Ba2AgCu (space group P21/m), (010) surface, 4.6 Å film; DFT (r2SCAN); E$_{vac}$ − E$_{F}$: 2.33 eV
SnSeTe (space group C2/m), (100) slab, slab thickness = 11.6 Å; optB86b-vdW (remark: doubtful: the cell's symmetry or starting geometry may have kept it from a lower structure); E$_{vac}$ − E$_{F}$: 5.01 eV